{"compound": "BaIrGa6", "space_group": "P4/mmm, #123", "method": "r2SCAN", "magnetic moment per atom [μ_B/atom]": 0.00}
{"compound": "Zn2InSbO6", "space_group": "R3, #146", "method": "HSE06", "magnetic moment per atom [μ_B/atom]": 0.00}
{"compound": "antipovite (Cu5O2(PO4)2)", "system": "temperature: 300", "method": "Boltzmann equation in r²SCAN+U", "mean phonon Γ/ω (r2SCAN+U, 300 K) [%]": 5.9, "proportion of κ_lat due to intermode phonon tunnelling at 300 K (Boltzmann transport, r²SCAN+U) [%]": 30.00}
{"compound": "Hf2AlN MAX phase", "space_group": "P63/mmc, #194", "method": "r2SCAN", "volume [Å3/atom]": 15.6}
{"compound": "Sc3Se2S2", "space_group": "C2/m", "method": "anisotropic Eliashberg theory in r²SCAN", "anisotropic Eliashberg Tc (r2SCAN, with any spin-orbit correction) [K]": 0.1}
{"compound": "Na3GaS3", "space_group": "P21/c, #14", "system": "(012) facet", "method": "r2SCAN", "specific surface energy [J m⁻²]": 0.34}
{"compound": "Ag2MgGeSe4", "space_group": "I-4", "method": "derived from AMSET without the carriers' screening of phonons (r²SCAN's bands fitted to HSE06's, with spin-orbit coupling), and from the phonons' Boltzmann equation (r²SCAN+rVV10)", "n-type zT_max at 600 K with κ_lat extrapolated from 300 K": 0.72}
{"compound": "CuSn2Sb3", "space_group": "P3m1", "method": "r²SCAN+rVV10", "width of the spectral range with hyperbolic behavior [eV]": 0.00, "chroma in the L*a*b* color space": 5, "color coordinate L*": 80, "CIE a*": 2, "b* color value (+ yellow, − blue)": -4, "minimum principal-axis plasma energy ħω_p,min [eV]": 4.43}